DFT results

We ran OFR2 on Fr3FeF6 [Fm-3m, cubic] and found that its largest atomic spin magnetic moment is 4.150 μB.

When a neutral P vacancy (site 3 of 3) in Mg5P8 [C2/m, monoclinic] (P-rich case, periodic cell with 26 atoms) is calculated with DFT-PBEsol, the energy of formation is 1.42 eV.

We ran DFT (LDA) on a Ge dopant on a C site in Ti2AlC MAX phase [P63/mmc, hexagonal] (1 out of 8) (remark: doubtful: it includes the strain energy of another functional's geometry) and found that its substitutional energy is 3.90 eV.

We ran DFT-r2SCAN on a N dopant on an O site (site 4 of 8) in Hf3TiO8 [Pm, monoclinic] (1 out of 32) and found that its substitutional energy is 5.03 eV.

We ran DFT-r2SCAN on Ru4BeSn7 [Imma, orthorhombic] (far configuration) (remark: doubtful) and found that its E(pair) − E(isolated defects) is -0.203 eV.

We ran HSE06+D3(BJ) on Hf3Ti2S4Se6 [Cm, monoclinic] and found that its computed bandgap is 0.76 eV.

We ran DFT-HSE06 on the (11-20) surface of CrTiHfN3 [P3m1, trigonal] (7.7 Å thick) (remark: not the ground state) and found that its computed bandgap is 0.00 eV.

We ran DFT-HSE06 on Rb2VSe5 [C2] (remark: not the ground state) and found that its computed bandgap is 0.99 eV.

We ran DFT-HSE06 on the (100) surface of BaMgO2 [P4/nmm, tetragonal] (9.8 Å thick) and found that its computed minimum direct band gap is 3.889 eV.

When MoNiSi [Pnma, orthorhombic] is calculated with SOGGA (remark: doubtful: it includes the strain energy of another functional's geometry), the E_form is -0.60 eV/atom.

We ran r2SCAN+rVV10 on Mo2CoNiSi2 [R3m, rhombohedral] and found that its average volume per atom is 14.0 Å³/atom.

When the (110) surface of Rb3CoH6 [Fm-3m] (8.9 Å film) is calculated with HISS+SOC, the computed bandgap is 3.51 eV.